First-principles data

Crystal & Symmetry & System & Functional & Remark & Result \\
\hline
aqueous-phase Si–N bond breaking by HF in silicon nitride modeled by the SiF$_3$-NHSiH$_3$ cluster & - & with 1 more explicit water and 1 M etchant, adduct-forming associative path & r2SCAN-D4/SMD//B3LYP-D4 & this method missed its lab check; rough, as its top isn't a saddle; ωB97M-V's Si-N barriers are far below those from measured etch rates & ΔG‡(25 °C, largest rise from reactants or any earlier minimum) 48.6 kJ/mol; log10(k$_{Eyring}$/s⁻¹) per bond at 25 °C with 1 mol/L etchant 4.3 \\
Si nitride Si-N bond cleavage by H$_2$F$_3$⁻ (SiH(OH)$_2$-NHSiH$_3$ cluster, aqueous phase) & - & 3 additional explicit water molecules, 1 M etchant, associative mechanism & PBE0-D3(BJ)/SMD//B3LYP-D4 & this method missed its lab check; in ωB97M-V/SMD it lies below a neighboring minimum, so is no barrier from that side & Gibbs energy at 25 °C of the second transition state, where the silicon–nitrogen bond breaks, referenced to infinitely separated reactants -4.3 kJ/mol \\
O$_2$Zr & P2$_1$/c, no. 14 & baddeleyite, a < b < c, β = 99°, uniaxial tensile stress along [100] & DFT (PBEsol) & - & true stress at 1% elongation 2.06 GPa; true stress at 2.5% elongation 5.38 GPa; true stress at 5% elongation 11.0 GPa; true stress at 7.5% elongation 16.5 GPa; true stress at 10% elongation 21.4 GPa; true stress at 12.5% elongation 25.5 GPa \\
antipolar Pbca-ZrO$_2$ with 6.25% of the host cations replaced by lanthanum and 1.56% of the oxygen sites left vacant to compensate & - & epitaxially strained to the (001) plane of the polar phase at +1% biaxial strain, in its own lowest-energy orientation, single Zr$_{30}$La$_2$O$_{63}$ SQS & HSE06 on r2SCAN+rVV10 geometries & not checked against measurements & ΔE relative to the polar Pca2_1 film -1.2 meV per formula unit \\